DFT results

Al<sub>3</sub>AsP<sub>2</sub> (Imm2, orthorhombic), -0.8% biaxial strain in the (001) plane by PBEsol → lowest ω<sub>opt</sub>(Γ) (< 0 if imaginary) 103.6 cm-1, average κ<sub>L</sub> at 300 K 40.78 W/m-K, isotopically pure lattice thermal conductivity κ<sub>pure</sub> at 300 K, averaged over x, y and z 40.78 W/m-K
HfS<sub>6</sub>SnZr (Cm, monoclinic) by PET-MAD-S 1.6+D3(BJ) (machine-learned potential) → lowest ω<sub>opt</sub>(Γ) (< 0 if imaginary) 47.98 cm-1
BrSSc (C2/m, monoclinic) by HSE06+D3 → lowest ω<sub>opt</sub>(Γ) (< 0 if imaginary) 33.83 cm-1
Mg3Zn2S3Se2 (R3m), at 3 GPa by r2SCAN → lowest ω<sub>opt</sub>(Γ) (< 0 if imaginary) 32.87 cm-1, mean clamped-ion dielectric constant 4.693, n<sub>∞</sub> (orientational average) 2.166, birefringence Δn (n<sub>e</sub> − n<sub>o</sub>) -0.063
HfNSc (P3m1, trigonal) by PET-OMAD-S (machine-learned potential) → lowest ω<sub>opt</sub>(Γ) (< 0 if imaginary) 186.0 cm-1
TaPd2 (Immm), +2.4% biaxial strain in the (001) plane by PET-OMat-S (machine-learned potential) → lowest ω<sub>opt</sub>(Γ) (< 0 if imaginary) 104.0 cm-1
ordered InAs<sub>0.8</sub>Sb<sub>0.2</sub> (I-4m2, tetragonal) by GFN1-xTB (tight binding) → lowest ω<sub>opt</sub>(Γ) (< 0 if imaginary) -27.43 cm-1
Hf<sub>2</sub>Te<sub>6</sub>Ti (P-3m1, trigonal), +1% biaxial strain in the (0001) plane by rVV10 → lowest ω<sub>opt</sub>(Γ) (< 0 if imaginary) 18.63 cm-1